With DFT (PBE), we obtain for In5PAs2Sb2 (No. 44) a ΔE_f of -0.17 eV/atom.

Calculations on BaSrTi2O6 (Fm-3m) with DFT (PBEsol) (remark: doubtful) yield a ΔE_f of -3.20 eV/atom.

Calculations on 2H-WSSe (No. 186) with PBE+D3(BJ) yield a ΔE_f of -0.76 eV/atom.

With DFT (PBE), we obtain for Ca2AuAlO4 (No. 123) a ΔE_f of -1.86 eV/atom.

Calculations on La2NiCuSb4 (No. 115) with DFT (PBE) (remark: doubtful: it includes the strain energy of another functional's geometry) yield a ΔE_f of -0.72 eV/atom.

With DFT (PBEsol), we obtain for As2RuFeO6 (No. 160) (remark: doubtful) a ΔE_f of -0.99 eV/atom.

With optB88-vdW, we obtain for Y3Sc4N7 (No. 166) (ordering with R-3m symmetry, 29% of pairs unlike) (remark: doubtful: it includes the strain energy of another functional's geometry) a ΔE_f of -2.12 eV/atom.

With PW91, we obtain for Mn2CuAgIn8 (No. 89) (remark: doubtful: it includes the strain energy of another functional's geometry) a ΔE_f of 0.06 eV/atom.

Calculations on AlBNP (No. 25) with DFT (PBE) yield a ΔE_f of -0.37 eV/atom.

Calculations on AuSn2In2 (No. 21) with DFT (PBEsol) yield a ΔE_f of -0.14 eV/atom.

Calculations on W3MoS5Se3 (Cm) with r2SCAN meta-GGA (remark: doubtful: it includes the strain energy of another functional's geometry) yield a ΔE_f of -0.79 eV/atom.

With DFT-LDA, we obtain for TiTaCr2C2 (No. 99) (remark: doubtful: it includes the strain energy of another functional's geometry) a ΔE_f of -0.55 eV/atom.